HfVO₄ (space group #123) by DFT-PBEsol → cell parameter a 3.453 Å, c-axis length 4.854 Å, ρ 8.419 g/cc, average nearest-neighbor distance 2.090 Å, smallest first-neighbour distance of oxygen 2.080 Å, first-shell O bond distance (max.) 2.536 Å
Pb₂NbTiO₆ (space group #123), uniaxially strained by +3% along [110] by DFT-PBE → cell parameter a 4.065 Å, c-axis length 8.009 Å, ρ 8.178 g/cc, average nearest-neighbor distance 2.161 Å, smallest first-neighbour distance of oxygen 1.989 Å, first-shell O bond distance (max.) 2.032 Å
NbW₃S₂Se₆ (space group #156), +2.4% isotropic strain within the (0001) plane by r2SCAN+D3(BJ) → cell parameter a 3.383 Å, c-axis length 25.39 Å, ρ 7.803 g/cc, average nearest-neighbor distance 2.524 Å, smallest first-neighbour distance of selenium 2.546 Å, first-shell Se bond distance (max.) 2.582 Å
boron arsenide (space group #194), -1.5% isotropic strain within the (0001) plane by rev-vdW-DF2 → cell parameter a 3.338 Å, c-axis length 7.322 Å, ρ 4.029 g/cc, average nearest-neighbor distance 1.927 Å, smallest first-neighbour distance of boron 1.927 Å, first-shell B bond distance (max.) 1.927 Å [expt.: unstrained BAs (zincblende, F-43m): density 5.22 g/cm³ (300 K)]